Calculations on an ordered monolayer of the phosphonic acid C8H19O3P (R-PO(OH)2 → RPO3H* + H*, R = octyl, H* on a surface anion) on bare RuO2(110) (5.1 molecules per nm², 2 per cell) with rev-vdW-DF2 (remark: not checked against measurements; r2SCAN+rVV10's magnetism here may be an artefact; not every molecule is bonded to the surface; protons moved, so the layer isn't quite the equation's product; without spin, though the layer may be magnetic) yield a grafting energy per molecule from the vapour onto the ungrafted surface (favourable when negative) of -3.00 eV and a reaction energy per unit area relative to the uncoated surface and gas-phase molecules (negative = favorable) of -15.3 eV/nm².
With HSE06 on r2SCAN geometries, we obtain for a Zn atom (bonded to 4 O; 3.05 Å from the defect) at interstitial H (charge -1; as H on metal; nearest metals Zn at 1.7 Å, Zn at 1.9 Å, In at 2.3 Å, Ga at 2.4 Å and Zn at 3.1 Å) in a-InGaZnO (In:Ga:Zn = 5:1:3) (remark: such values missed their lab check; a learned potential made the glass; usually not the lowest form at this charge) a zinc-67 quadrupolar coupling C_Q of -21.4 MHz.
With rev-vdW-DF2, we obtain for the reaction SiH(CH3)3* → SiH(CH3)2* + CH3* on Ir(111) precovered with 1.9 hfac per nm² (1.61 nm² cell, hfac: hexafluoroacetylacetonate) (remark: this method missed its lab check on clean surfaces' barriers; the barrier may be too high, as the path starts above the reactants' lowest state; the clean surface's value is doubtful; the clean surface's cell may differ in width; further bonds break past the saddle) a change in transition-state energy from the clean surface, with both energies relative to the gas of 0.71 eV.
Calculations on the B_Ga–H_i center in AsGa (charge 0, spin 1/2, about C3v symmetry, nucleus: Ga with 4 As at 2.45 to 2.46 Å, 10.49 Å from the atom with the most spin, mean of 3 alike) with r2SCAN on HSE06 geometries yield a net spin within the atom's Voronoi cell of 0.002 electrons.
Calculations on a free-standing (011) film of 8 cation layers cut from polar orthorhombic (Pca21) Hf0.5Zr0.5O2 (polar axis c, Hf and Zr in alternate planes, at +1.5% biaxial strain, bare) with r2SCAN+rVV10 (remark: not checked against measurements; it may have no barrier to the lower form; only metastable) yield a film-center polar displacement along the bulk polar direction divided by the bulk polar displacement of 66 %, a modulus of the in-plane polar displacement uIP (cations relative to anions, slab centre) of 0.200 Å and a mid-film polar displacement δz (cations relative to anions, z toward the positive face) of 0.059 Å.
Calculations on the Ni_La defect in hexagonal La2O3 (net spin 3 μB at charge 0 and 2 μB at charge -1) with DD-r2SCAN (remark: such values missed their lab check) yield an emission FWHM at 0 K for electron capture in charge state 0 of 0.61 eV.
Calculations on a short-circuited W(110)/HfO2(001)/W(110) capacitor with a polar Pca2_1 film (8 cation planes thick, bcc W strained to fit the film, abrupt single-domain model, polarization counted from cubic fluorite, with 1/2 N added for each outermost cation at its top interface, polarized away from the top interface, at the interface that the polarization points toward) with r2SCAN+rVV10 (remark: not checked against measurements) yield a d_int (last cation plane of the film to first plane of the electrode) of 2.55 Å, a buckling of the interfacial electrode plane of 0.34 Å, an area-normalized Bader charge of the adjacent half-electrode of -0.12 e/nm², an average net charge on the film's outermost oxygen atoms from Bader analysis of -1.26 e and a Δz_max of the film's O beyond its outermost cations of 0.87 Å.
With harmonic transition-state theory on RPBE//rev-vdW-DF2, we obtain for adsorbed CH3NH → adsorbed CH2NH + adsorbed H on η2-CuAl(001) with Al/Cu termination, lattice axes labelled so that b < c < a (remark: the saddle is mainly another motion than the bond's breaking) a log10 kf(200 °C) in s⁻¹ of 0.8, a log10 kf(300 °C) in s⁻¹ of 3.0, a log10 kf(400 °C) in s⁻¹ of 4.5 and a log10 of the reverse rate coefficient in s⁻¹ per surface site at 300 °C, for unit coverages of the reacting species of 6.3.
With PBEsol ΔSCF on r2SCAN geometries, we obtain for the Ca_Ga–Cl_O center in monoclinic Ga2O3 (charge 0, on the Ga site with 6 O at 1.94 to 2.07 Å and the O site with 3 Ga at 1.84 to 1.94 Å, atom: Ga with 3 O at 1.80 to 1.82 Å and 1 Cl at 2.24 Å, 2.2 Å from the defect) (remark: such values missed their lab check, which had only other elements) a Ga 2p core-level shift relative to the same site in the perfect crystal of 0.64 eV and a Ga 2p core-level shift with respect to the site-averaged pristine bulk value of 0.70 eV.
Calculations on O_i near the a-ZrO2/a-Al2O3 interface (2.6 Å into the amorphous Al2O3 from interface 2, bonded to 2 Al + 1 O at charge +2, bonded to 3 Al at charge -2) with HSE (remark: one site in one model; the defect moves or rebonds away from this site; not converged with the cell's size; its depth differs with its charge; this method missed its lab check) yield a 0/-2 CTL referenced to the VBM of amorphous ZrO2 of 1.96 eV, a trap depth below the conduction band of amorphous ZrO2, 0/-2 transition of 3.10 eV, a 0/-2 CTL referenced to the VBM of amorphous Al2O3 of 1.66 eV and a trap depth below the conduction band of amorphous Al2O3, 0/-2 transition of 3.78 eV.
Calculations on an O atom (bonded to 3 In and 1 Ga; 3.99 Å from the defect) at an O vacancy holding one H (charge +1; as H on metal; the missing O was bonded to 2 In and 1 Ga; nearest metals Ga at 1.8 Å, In at 2.1 Å, In at 2.6 Å, In at 3.2 Å and In at 3.7 Å) in amorphous In-Ga-Zn oxide (In:Ga:Zn = 3:1:1) with HSE06 on r2SCAN geometries (remark: such values missed their lab check; a learned potential made the glass) yield a ¹⁷O C_Q of -2.10 MHz.
Calculations on H elimination from adsorbed SiH3Cl to adsorbed SiH2Cl on Si-terminated PtSi(011) (lattice axes b < a < c) carrying 17.7 Pt/nm² (1.58 nm² cell) with rev-vdW-DF2 (remark: this method missed its lab check on clean surfaces' barriers; an adsorbed state may be short-lived; the path may rise further; only an estimate, as no saddle converged; further bonds break past the saddle; the top lies below the separated reactants or products) yield an activation barrier for the back reaction starting from separately adsorbed products of 1.23 eV.